The recoil ejection of SiCl2 from the surface of rearranged form of amorphous SiO2 with OH, then modified (added HCl: 4.1 per nm²) (kick along the outward normal to the group SiCl2 as a whole, which has 2 Si-O bonds to the surface and whose Si lies 2.29 Å below the highest atom, 1.45 nm² cell at 0 K) was studied in r2SCAN (remark: not checked against measurements; a learned potential made the glass), where its single-point removal energy of neutral SiCl2 with no geometry optimization equals 10.24 eV. Interstitial Ar in RuSi in Pm-3m (most stable site, Ar takes a site of Si and pushes that atom out, Ar next to 8 Ru and 7 Si, host Si displaced off the lattice sites, Ar taken from Ar gas) was studied in RPBE on rescaled r2SCAN geometries (remark: not checked against measurements; the small cell strains the interstitial, raising its energy), where its heat of solution without zero-point correction equals 13.03 eV and its solution energy including r2SCAN zero-point energy equals 13.09 eV. Within DLPNO-CCSD(T)/CBS//B3LYP-D4 plus ωB97M-V/SMD solvation, breaking of the Si–H bond in SiH3-H by HF plus H3O⁺ in water (adduct-free direct pathway, 1 M etchant as a preformed complex, 3 added explicit waters) (remark: this method missed its lab check) is found to have a G(reactant complex) − G(separated reactants) at 25 °C of 30.2 kJ mol⁻¹, a ΔGTS relative to the free reactants at 25 °C (Si–F formed, Si–H broken, 3 H transferred) of 104.5 kJ mol⁻¹ and a G_rel of the product complex (25 °C, reference: infinitely separated reactants) of -54.8 kJ mol⁻¹. Within r2SCAN, N-decorated Σ7 twist boundary on (111) in face-centered cubic Cu (interstitial solute, areal density 2.58 nm⁻²) is found to have a closest N-Cu approach of 1.94 angstrom, a Q_Bader of solute N of -1.22 e and a segregation-induced normal expansion of the grain boundary, relative to the undecorated boundary of 0.10 angstrom.